Simulation summary

sinoite (disilicon dinitride oxide), H substituting for O (H$_{O}$), 1 in 12 | DFT (LDA) (remark: doubtful: it includes the strain energy of another functional's geometry) | ΔE$_{sub}$ 7.07 eV
paraelectric antimony sulphoiodide, Hg substituting for Sb (Hg$_{Sb}$), 1 in 8 | r2SCAN+D4 | ΔE$_{sub}$ 1.84 eV